We ran DD-PBE0 on HSE06 geometries on the germanium–carbon complex ($\mathrm{Ge_{Si}}$–$\mathrm{C_{O}}$) in alpha-quartz SiO$_{2}$ (charge 0, spin 1, about C1 symmetry, nucleus: C with 1 Si at 1.79 Å and 1 Ge at 1.85 Å, part of the defect and with the most spin) and found that its isotropic ¹³C hyperfine coupling constant is 146 MHz, its anisotropic ¹³C HFC A$_{aniso}$ (A∥ = A$_{iso}$ + 2A_aniso) is -37.1 MHz and its spin density integrated over the atom's Voronoi cell is 1.750 electrons.